When Mg2Hg2S3Te in Pmmm is calculated with PET-OMat-S (machine-learned potential), the formation energy is -0.5 eV/atom. When CuAlSe2 in P42/m is calculated with HSE06, the formation energy is -0.7 eV/atom. When Ta2CrSi2C5 in P3m1 is calculated with r2SCAN (remark: doubtful: it includes the strain energy of another functional's geometry), the formation energy is 0.0 eV/atom. We ran PBEsol on W3SiC in Cmcm and found that its formation energy is -0.1 eV/atom. When CaCoNiSi2 in I-4m2 is calculated with LDA, the formation energy is -0.7 eV/atom. When MnCr6Ga6 in Immm is calculated with WC (remark: doubtful: it includes the strain energy of another functional's geometry), the formation energy is 0.1 eV/atom. When Cu2Ag3Sn in Cmmm is calculated with HSE06, the formation energy is 0.1 eV/atom. When SrLaGa8 in C2/m is calculated with MACE-MPA-0 (machine-learned potential), the formation energy is -0.5 eV/atom. When PbHgSeTe in P2/m is calculated with PET-MAD-S 1.6 (machine-learned potential), the formation energy is -0.3 eV/atom. When Au2GeSe3 in Imm2 is calculated with r2SCAN, the formation energy is 0.0 eV/atom. We ran optPBE-vdW on Hf2TaMn3 in R-3m and found that its formation energy is -0.2 eV/atom. We ran rVV10 on Sr2CdO2I2 in C2/m and found that its formation energy is -2.2 eV/atom. We ran MS-B86bl on Mg2GdPt9 in R-3m and found that its formation energy is -0.7 eV/atom. When Hf2ZrNi4As4 in I-42m is calculated with r2SCAN, the formation energy is -0.8 eV/atom. We ran PET-OMat-S (machine-learned potential) on PdAu6In in I4/mmm and found that its formation energy is -0.2 eV/atom. When ScPd6Te in P4/mmm is calculated with LDA, the formation energy is -0.6 eV/atom.